Computed values

Crystal & Space group & Case & Functional & Remark & Total magnetic moment per cell [μB] & Maximum spin magnetic moment on a single atom [μB] \\
\hline
Al$_2$MnO$_4$ spinel & No. 227 & V$_{\mathrm{Al}}^{×}$, simulation box of 28 atoms & PBE & doubtful & 0.001 & 3.291 \\